At the r²SCAN level, a neutral H interstitial in monoclinic Y6As5Bi (space group C2/m, #12) (36-atom cell) shows a D(E) averaged from about 0.4 eV below to about 0.4 eV above EF of 0.129 states/eV per atom.
According to HISS, F substituting for O in anti-CdI2-type Ti2O (space group P-3m1) (1 in 9) has a D(E) averaged from about 0.4 eV below to about 0.4 eV above EF of 0.272 states/eV per atom.
According to SOGGA, tetragonal YPtAu2 (space group I-4m2, #119) has a D(E) averaged from about 0.4 eV below to about 0.4 eV above EF of 0.333 states/eV per atom.
At the r2SCAN+SOC level, a neutral C vacancy (site 2 of 2) in Sc3TaNb2C6 (space group C2/m) (36-atom cell) shows a D(E) averaged from about 0.4 eV below to about 0.4 eV above EF of 0.197 states/eV per atom.